First-principles data

Task: estimate the optB88-vdW//rev-vdW-DF2 result for Ru(CH3CH(CH2)CH3)F4(ad) → Ru(CH3C(CH2)CH3)F4(ad) + H(ad) (RuAl(100) slab, Al termination) (remark: the same calculation in rev-vdW-DF2 missed its lab check).
Answer: activation barrier relative to the adsorbed reactant 1.96 eV

Task: estimate the vdW-DF2 result for trisilylamine adsorbed on bare W(110) (coverage 0.88 per nm², intact) (remark: partly dissociated, with a bond stretched by over 18%; at best metastable, as a reacted form is lower in r2SCAN+rVV10).
Answer: shortest bond from adsorbate Si to surface W 2.59 angstrom

Q: What does r2SCAN meta-GGA give for a vacant O site near the interface of orthorhombic-phase HfO2(100) on amorphous SiO2 (0.7 Å into the orthorhombic HfO2 from interface 1, total charge 0, reaction: among the atoms of the O vacancy + H2, a step that breaks O-Si and forms Hf-O and Hf-H) (remark: one path at one site in one model; a more direct path may be much lower; a doubtful saddle; no saddle lies above both ends; not checked against measurements)?
A: The back-reaction barrier, Eb,rev is 1.21 eV.

Task: estimate the PBE0-D3(BJ) result for the gas-phase reaction Rh(hfac)(cod) + H2 → RhH(cod) + Hhfac (cod: 1,5-cyclooctadiene, hfac: hexafluoroacetylacetonato) (remark: not checked against measurements).
Answer: heat of reaction at 298 K (ΔH, negative if exothermic) 192.2 kJ mol⁻¹ and ΔrS(298 K, 1 bar) 89 J/(mol K)

Task: estimate the HSE06 on r2SCAN geometries result for a Zn atom (bonded to 4 O; 3.64 Å from the defect) at an O vacancy holding one H (charge -1; as H on metal; the missing O was bonded to 1 Ga and 2 Zn; nearest metals Zn at 1.6 Å, Zn at 1.7 Å, Zn at 2.1 Å, Zn at 2.2 Å and Zn at 3.3 Å) in amorphous indium gallium zinc oxide with an atomic ratio of In:Ga:Zn = 1:1:4 (remark: such values missed their lab check; a learned potential made the glass; it may ionize in a larger cell; metals trap two of the electrons, and in HSE06 such forms are almost never as stable as charge +1; includes a lasting rearrangement of the glass).
Answer: ⁶⁷Zn NQCC (C_Q) 20.3 MHz

Q: What does PBE0-D3(BJ)//ωB97X-D3(BJ) give for the SiH(NiPr2)⁺ + H + 2e⁻ channel in electron ionization of gaseous SiH2(NiPr2) (remark: not checked against measurements)?
A: The thermodynamic threshold (T = 0 K) is 9.73 eV.

Task: estimate the HSE06 hybrid DFT result for a defect pair of Li at the Ga position and Cl at the O position in monoclinic Ga2O3 (in its lowest form at each charge) (remark: the supercell may bias an open shell's anisotropy; not checked against measurements).
Answer: lowest principal value of the force dipole tensor at defect charge q = +1, Fermi level at the top of the valence band (positive when it dilates the crystal) 8.0 eV, middle of the three eigenvalues of the elastic dipole P, charge state q = +1, Fermi level pinned at the VBM, P > 0 for expansion 12.7 eV and largest eigenvalue of the defect force-dipole tensor at charge +1, with the Fermi level at the valence band edge (positive when the defect expands the lattice) 14.7 eV

Task: estimate the DD-PBE0 on HSE06 geometries result for N at the O position in ZrSiO4 (space group I4_1/amd) (charge 0, spin 1/2, about Cs symmetry, nucleus: Zr with 7 O at 2.12 to 2.30 Å and 1 N at 2.19 Å, 2.19 Å from the atom with the most spin).
Answer: CQ(⁹¹Zr) -28.0 MHz and Voronoi spin population of the atom -0.003 electrons

Q: What does ωB97M-V/SMD//B3LYP-D4 give for the fifth transition state in the aqueous cleavage of the Si-N bond of Si(NH2)2F-NHSiH3 (a cluster model of silicon nitride) by HF2⁻ with NH4⁺ (3 further explicit waters, etchant at 1 mol/L, its parts already together, associative path; at this point: H transfer)?
A: The WBI of the Si–N bond to the leaving group is 0.45, the IAO partial charge of the central Si is 1.88 e and the IAO charge q(N) of the leaving atom is -0.96 e.

Q: What does LAK + defect scattering theory give for W on Al's site in Ni2Al3 (space group P-3m1) (the 1a Al site) (remark: not checked against measurements)?
A: The Tr(Δρ0)/(3c) (c → 0) is 36.0 μΩ cm per at.%.

Task: estimate the HSE06 ΔSCF result for an N atom (bonded to 3 Si at 1.72 to 1.80 Å; 0.4 Å into the amorphous SiO2 from the interface) in a stack of nitrided SiO2 on Si(001) (remark: atoms' shifts narrowly missed their lab check; one small model of the interface).
Answer: N 1s binding energy relative to the Si valence band maximum, calibrated to one experimental peak 397.44 eV

Task: estimate the scalar-relativistic LDA result for an isolated pair of neutral Ag and Cd atoms (lowest electronic state found, spin-unrestricted) (remark: unlike r2SCAN's).
Answer: number of excess majority-spin electrons at a distance of 0.45 Å 1 and number of excess majority-spin electrons at a distance of 1.2 Å 1

Q: What does LAK with a full core hole on r2SCAN geometries give for an O atom (of a hydroxyl; neighbours Zn at 2.01 Å (which has 6 O), In at 2.18 Å (5 O), In at 2.36 Å (6 O); H at 0.967 Å; 0.97 Å from the defect) at interstitial H (charge +1; as a hydroxyl; nearest metals Zn at 2.4 Å, In at 2.5 Å, Ga at 2.6 Å, Ga at 2.9 Å and In at 2.9 Å) in amorphous In-Ga-Zn oxide (In:Ga:Zn = 3:1:2) (remark: such values missed their lab check; a learned potential made the glass; includes a lasting rearrangement of the glass)?
A: The O K-edge onset energy relative to that of the same atom in the defect-free cell is 1.70 eV and the shift in the center of gravity of the O K-edge absorption relative to the same atom without the defect is 0.71 eV.

Task: estimate the DD-RSH-CAM result for Cd at the W position in 2H-WS2.
Answer: ZPL (h⁺ capture at q = -2) 1.10 eV, reorganisation energy λ for hole capture by a centre of charge -2 0.05 eV, emission peak energy for radiative hole capture in charge state -2 1.05 eV and 300 K emission peak width (FWHM) for capture of a VBM hole by the -2 charge state 0.12 eV

Q: What does r2SCAN+rVV10 give for polar orthorhombic (Pca21) ZrO2 with Al on 12.5% of the cation sites and compensating vacancies on 3.12% of the O sites, with the dopants filling adjacent cation planes in turn, normal to the polar phase's b axis (stress-free, Zr28Al4O62 cell) (remark: not checked against measurements; the polar phase is strongly distorted)?
A: The Hill average of the bulk modulus, KH is 195 GPa and the shear modulus (Voigt–Reuss–Hill average) is 78 GPa.

Task: estimate the r2SCAN meta-GGA result for Mn migration by the interstitial mechanism in NiSi (space group Pnma) (axes b < a < c).
Answer: QTAIM charge of Mn in the ground-state configuration 0.14 e, local magnetic moment on Mn in the most stable configuration 1.57 μ_B, ΔV_rel (ground state) 14.4 Å³, shortest Mn–Si interatomic distance in the most stable configuration 2.31 angstrom and shortest Mn–Ni interatomic distance in the most stable configuration 2.48 angstrom

Task: estimate the RPBE ΔSCF on r2SCAN+rVV10 geometries result for a surface Co atom (bonded to 9 Co, and to O of the adsorbate; 0.1 Å above the adsorbate-free surface's top heavy atom; one of 5 alike) beside the adsorbed product of the step MoO2Cl2 → MoOCl2* + O* on bare Co(0001) slab (coverage 1.19 per nm²) (remark: its lab check passed, but had no case like this; the product may have lower forms; about the mean of a spin-split line).
Answer: XPS chemical shift of Co 2p3/2 from the substrate component 0.03 eV

Task: estimate the PBEsol at r2SCAN's lattice result for Sr on Hf's site next to interstitial H in monoclinic HfO2 (space group P21/c) (charge -1, C1 symmetry).
Answer: H-O bond distance at the defect site 0.989 angstrom and H···O distance from the defect H atom to the nearest acceptor it points toward 1.872 angstrom

Task: estimate the ωB97M-V//ωB97X-D3(BJ) result for the gas-phase dissociation InMe3(C2H4)⁺ → InMe3⁺ + C2H4 (remark: not checked against measurements).
Answer: E_diss at 0 K 0.60 eV

Q: What does RPBE-D3//r2SCAN+rVV10 give for atomic O adsorbed on Ge(100)-(2×1), with one Cl on each dimer atom (coverage 0.78 per nm²) (remark: not checked against measurements; a bond of the surface opens)?
A: The E_ads (negative for stable adsorption) is -5.08 eV and the adsorption energy referenced to half a gas-phase O2 molecule is -2.19 eV.

Task: estimate the PBE0-D3(BJ)//ωB97X-D3(BJ) result for the gas-phase dissociative electron attachment e⁻ + SnH3(OSiMe3) → SnH2(OSiMe3)⁻ + H (remark: not checked against measurements).
Answer: thermodynamic threshold (T = 0 K) 0.76 eV

Task: estimate the r2SCAN+rVV10//rev-vdW-DF2 result for the reaction cyclo[CH2CH2CH2CHCH]* → cyclo[CH2CH2CHCHCH]* + H* on Sc/Si-terminated ScSi(010) (axes c < a < b) (remark: the same calculation in rev-vdW-DF2 missed its lab check; the program warned about an electronic state).
Answer: activation barrier relative to the adsorbed reactant 0.73 eV and saddle-point energy with respect to the gaseous reactant -0.20 eV

Q: What does r2SCAN meta-GGA give for the perfect 60° dislocation in Si (space group Fd-3m) (Burgers vector 1/2⟨110⟩, line along ⟨110⟩, glide plane (111), core structure: glide set, with a 5/7 ring and its core atoms paired along the line, dipole array with cores 18 Å apart) (remark: not checked against measurements)?
A: The minimum bond angle in the dislocation core is 91 °, the largest bond angle in the core is 138 °, the minimum relative change in atomic Voronoi volume at the dislocation core, relative to bulk is -9.1 % and the most positive relative deviation of a core atom's Voronoi cell volume from its bulk value is 15.1 %.

Task: estimate the r2SCAN+rVV10 result for a surface Ga atom (bonded to 3 O, and to F of the adsorbate; 1.8 Å below the adsorbate-free surface's top heavy atom) beside reacted XeF2 (split into Xe (on Zn) and 2 × F (on Ga)) on pristine surface of amorphous InGaZnO4 (coverage 0.86 per nm²) (remark: one small patch, and a learned potential made the glass; other products may be lower).
Answer: min. Ga-O bond distance 1.80 angstrom, distance from Ga to its farthest bonded O neighbor 1.90 angstrom and distance from surface Ga to the bonded F atom of the adsorbate 1.76 angstrom